Simulation summary

When the (110) surface of HfTi4C5 (space group I4/m) (9.8 Å film) is calculated with HSE06, the calculated band gap is 0.00 eV.